| formula | symmetry | system | theory | result |
|---|---|---|---|---|
| A15 V3Ni | - | W on the Ni site (W_Ni), substituted fraction x = 1/8 | r²SCAN | cell parameter a 4.669 Å; mean distance between the dopant and its 12 nearest neighbours 2.650 Å; ΔV_atom/V_atom 1.825 % |
| SnGe12Si3 | P3m1 | - | r²SCAN | cell parameter a 4.009 Å; unit-cell edge length c 26.36 Å |
| triclinic Sn2Si5 | P1 | B on the Si site (B_Si) (site 10 of 10), substituted fraction x = 1/20 | r²SCAN | cell parameter a 3.950 Å; lattice parameter b 9.084 Å; unit-cell edge length c 9.951 Å; mean distance between the dopant and its 4 nearest neighbours 2.104 Å; ΔV_atom/V_atom -3.323 % |
| Sc2HfRu3 | P-3m1 | Pd substituting for Ru (next to 1 Hf and 7 Sc), 1 in 18 | r²SCAN | cell parameter a 4.538 Å; unit-cell edge length c 11.10 Å; mean distance between the dopant and its 8 nearest neighbours 2.816 Å; ΔV_atom/V_atom 0.392 % |